Computed values

Calculations on a Cd_Mg center (site 4 of 7) in Mg14YSn (Amm2, No. 38) (1 in 42) with MACE-MPA-0 (machine-learned potential) yield a substitution energy of -0.34 eV. With LDA, we obtain for an I_S center (site 5 of 7) in Cd5Zn3S7Se (P3m1, No. 156) (1 in 21) (remark: doubtful: it includes the strain energy of another functional's geometry) a substitution energy of 1.31 eV. With r2SCAN, we obtain for a Se_Te center in PdTeI (P4_2/mmc, No. 131) (1 in 8) a substitution energy of 0.12 eV. With PET-OMat-S+D3(BJ) (machine-learned potential), we obtain for a Ti_Zr center in ZrPdSi (Pnma, No. 62) (1 in 8) a substitution energy of 0.64 eV. With r2SCAN, we obtain for Bi substituting for Sb (9-fold site) in Ti2SiSb3 (P-4m2) (1 in 12) a substitution energy of 0.50 eV. With r²SCAN+rVV10, we obtain for a Si_In center in ordered In0.25Ga0.75As (P3m1, No. 156) (1 in 4) (remark: doubtful: it includes the strain energy of another functional's geometry) a substitution energy of 1.12 eV. Calculations on a Ti_Mg center in wurtzite magnesium telluride (P6_3mc, No. 186) (1 in 24) with r²SCAN+rVV10 yield a substitution energy of 1.39 eV. Calculations on a Cd_Ga center (site 5 of 6) in Ga6AlSb7 (P1, No. 1) (1 in 12) with SCAN+rVV10 (remark: doubtful: it includes the strain energy of another functional's geometry) yield a substitution energy of 0.50 eV. With GAM, we obtain for an Ag_K center in KCuBi2S4 (P2_1, No. 4) (1 in 4) (remark: doubtful: it includes the strain energy of another functional's geometry) a substitution energy of 2.60 eV. With HSE06, we obtain for a Zn_Al center (site 3 of 3) in Ag3InAl2Se6 (I-4, No. 82) (1 in 4) (remark: doubtful: it includes the strain energy of another functional's geometry) a substitution energy of 1.92 eV. With PBEsol, we obtain for a Hf_Y center in YNiIn (P31m, No. 157) (1 in 9) a substitution energy of 0.42 eV. Calculations on a Zn_Al center (12-fold site) in ScMn4Al8 (C2/m, No. 12) (1 in 16) with MACE-MPA-0 (machine-learned potential) yield a substitution energy of 0.53 eV.